Task: estimate the DFT (PBE) result for Zn2MgO3 (I-4m2) (-0.5% biaxial strain parallel to (100)).
Answer: V/N 12.4 Å3/atom

Q: What does DFT-LDA give for Ge2SbGaTe5 (P3m1) (-0.75% biaxial strain parallel to (0001))?
A: The V/N is 27.1 Å3/atom.

Q: What does PET-OMat-S (machine-learned potential) give for Mn2MoTi (Fm-3m)?
A: The V/N is 13.1 Å3/atom.

Q: What does MACE-MPA-0+D3(BJ) (machine-learned potential) give for TiSiC2 (P3m1) (-0.5% biaxial strain in the (11-20) plane)?
A: The V/N is 11.4 Å3/atom.

Task: estimate the GFN1-xTB (tight binding) result for ordered In0.5Ga0.5P (P3m1) (+3% biaxial strain parallel to (0001)).
Answer: V/N 25.2 Å3/atom

Task: estimate the SevenNet-l3i5 (machine-learned potential) result for K4CdP2 (R-3m) (+1.6% uniaxial strain along [11-20]).
Answer: V/N 36.9 Å3/atom

Q: What does DFT (PBE) give for Ni5Pr2B4 (C2/m)?
A: The V/N is 12.6 Å3/atom.

Task: estimate the PET-OMat-S (machine-learned potential) result for BiSnCuAg (P3m1).
Answer: V/N 23.2 Å3/atom

Task: estimate the PET-OMat-S (machine-learned potential) result for Ni2CoFe (R3m) (3 GPa).
Answer: V/N 11.0 Å3/atom

Q: What does PET-OMAD-S (machine-learned potential) give for ordered Ge0.0625Si0.9375 (Amm2)?
A: The V/N is 20.2 Å3/atom.

Q: What does PET-OMAD-S (machine-learned potential) give for Ba2ZrTiO6 (P4mm) (-2% biaxial strain in the (110) plane)?
A: The V/N is 13.3 Å3/atom.

Task: estimate the PET-OMat-S+D3(BJ) (machine-learned potential) result for Be2AsI (P3m1).
Answer: V/N 20.8 Å3/atom